Calculated properties

- rhombohedral ScSiO (R-3m, #166): DFT-PBEsol formation energy -2.14 eV/atom